amorphous multicomponent oxide with In, Ga and Zn cations in a mole ratio of 1:2:1, O atom (bonded to 1 In, 1 Ga and 1 Zn; 2.90 Å from the defect) at an O vacancy holding one H (charge -1; as H on metal; the missing O was bonded to 1 In and 2 Ga; nearest metals Ga at 1.7 Å, Ga at 2.1 Å, Ga at 2.5 Å, In at 3.2 Å and In at 3.4 Å)
functional: r2SCAN meta-GGA
remark: not checked against measurements; a learned potential made the glass; metals trap two of the electrons, and in HSE06 such forms are almost never as stable as charge +1; includes a lasting rearrangement of the glass; without the cell's charged background, about 0.2 eV higher per unit of positive charge; with the core hole its sign may differ
initial-state ΔBE(O 1s) vs. the O mean in the defect-free film: -0.56 eV
initial-state ΔBE(O 1s) vs. the same atom without the defect: -0.04 eV

bixbyite In2O3 (Ia-3), N on O's site next to Sn on In's site, charge +1, spin 1/2, on the In site with 6 O at a mean 2.18 Å, about C1 symmetry, nucleus: O with 1 Sn at 2.11 Å and 3 In at 2.21 to 2.29 Å, 2.82 Å from the atom with the most spin
functional: DD-PBE0 on HSE06 geometries
isotropic hyperfine interaction with the oxygen-17 nucleus: -8.71 MHz
¹⁷O dipolar hyperfine coupling T (A∥ = a_iso + 2T): -7.58 MHz
e²qQ/h for ¹⁷O: 2.72 MHz
net spin within the atom's Voronoi cell: 0.040 electrons

bare (111) face of Cu2O, O atom (in C13H17HfO; bonded to C and Hf) of reacted Hf(MeCp)2Me(OMe) (split into C13H17HfO (on O) and CH3 (on Cu)), at a coverage of 0.81/nm²
functional: HSE06 ΔSCF on r2SCAN+rVV10 geometries
remark: not checked against measurements; another termination may be more stable; the surface is metastable, as it has a lower form; includes a rearrangement of the slab; other products may be lower; less sure, as electrons probably drifted into a level that the hole pulls down
core-level O 1s binding-energy shift (relative to O bonded to C and Hf in gaseous Hf(MeCp)2Me(OMe)): -0.01 eV

structurally amorphous Ru36Mo54N10, melt-and-quench method
functional: DFT (PBEsol)
remark: a learned potential made the glass
N-to-closest-N separation (typ.): 3.15 Å
typical nearest-neighbour distance from N to Ru: 2.21 Å
typical nearest-neighbour distance from N to Mo: 2.02 Å
Ru-to-closest-Ru separation (typ.): 2.59 Å
typical nearest-neighbour distance from Ru to Mo: 2.54 Å
Mo-to-closest-Mo separation (typ.): 2.61 Å

Hf/N-terminated HfN(100) with adsorbed CH3Cl
functional: r2SCAN+rVV10//rev-vdW-DF2
remark: the same calculation in rev-vdW-DF2 missed its lab check on binding energies
adsorption Gibbs free energy ΔG_ads(T, p) at T = 200 °C and p = 10 Pa, harmonic approximation: 0.38 eV
adsorption Gibbs free energy ΔG_ads(T, p) at T = 300 °C and p = 10 Pa, harmonic approximation: 0.59 eV
adsorption Gibbs free energy ΔG_ads(T, p) at T = 400 °C and p = 10 Pa, harmonic approximation: 0.80 eV

ZnF2(110) surface, ligand transfer F* + BBr3 → Br* + BFBr2, which hands Br to a top Zn atom (originally bonded to 5 F), lateral cell area of 1.65 nm²
functional: rev-vdW-DF2//r2SCAN+rVV10
remark: not checked against measurements; the product has a lower form
reaction energy from the most stable bound state found to the separated products: 1.16 eV

gas-phase ion-pair formation e⁻ + BCl2(NMe2) → BCl2⁻ + NMe2⁺ (rearranged) + e⁻
functional: r2SCAN-D4//ωB97X-D3(BJ)
remark: not checked against measurements
thermochemical onset at 0 K: 9.86 eV

O vacancy with added H and OH near the interface of amorphous SiO2 on monolayer MoS2, depth in a-SiO2 = 1.8 Å, relative to interface 1
functional: HISS
remark: one site in one model; shallow levels aren't counted; a lower structure may be missing
stable net charge for a Fermi energy anywhere between the band edges of the MoS2 monolayer: 0.00 e